DFT results

We ran r²SCAN with independent particles and HSE06's gap, where absorption reaches 1 per μm on CdGaPS in R3m and found that its absorption onset (α = 1 μm⁻¹) is 2.19 eV. We ran r²SCAN+rVV10 on Ba2PtS3 in Immm and found that its calculated VBM–CBM gap is 0.0 eV. We ran r²SCAN, for the best-conducting or the mean polarisation on BaNb7O9 in P4/mmm (remark: above a zero of ε1 at 0.63 eV that is too damped to count) and found that its Epl of the lowest plasmon mode (best-conducting or average polarization) is 13.33 eV. We ran r²SCAN+rVV10 on PdPtSeBr2 in Cm and found that its mass per unit volume is 7.42 g/cm3, its energy relative to competing phases is 34 meV/atom and its atomization energy per atom is 3.61 eV/atom. When BaNiGe in Pnma is calculated with r²SCAN, the average 700–1350 nm optical absorption per particle volume for a small spherical nanoparticle in water is 8.0 μm² per μm³ and the average 400–700 nm optical absorption per particle volume for a small spherical nanoparticle in water is 23.3 μm² per μm³. When CaCo2O4 in P2/m (temperature: 300) is calculated with Boltzmann equation in PET-MAD, on a structure that the potential relaxed and DFT didn't, the coherence (tunnelling) conductivity normalised to total κL at 300 K (BTE, MLIP force constants) is 1 %, the τ_4ph⁻¹/τ_tot⁻¹ for heat-carrying phonons at T = 300 K (machine-learned potential, Boltzmann equation) is 4 % and the mean free path above which phonons carry half of the heat at 300 K (Boltzmann transport, machine-learned potential) is 23.9 nm. We ran DD-r²SCANH on K2TiS3 in Cmcm and found that its calculated VBM–CBM gap is 2.7 eV. We ran r²SCAN on K2(N3)I in P4/mbm and found that its formation energy is -0.7 eV/atom. We ran r²SCAN on Dion–Jacobson rubidium calcium niobate and found that its formation energy is -3.0 eV/atom. When scandium monoselenide (ScSe) in P63/mmc is calculated with r²SCAN, the ρ(300 K) is 34 micro-ohm cm. When CoMnO4 in Cmmm is calculated with r²SCAN, the cell volume per atom is 9 Å³ per atom. When LuIrB in Pnma is calculated with the learned potential PET-MAD, at its own relaxed structure and not DFT's, the volume after relaxation with a machine learning potential is 15.41 Å³ per atom, the MLIP formation energy (MLIP-relaxed structures) is -0.776 eV/atom and the machine-learned force field energy above the hull of competing phases at MLFF-optimised geometries is 87 meV/atom.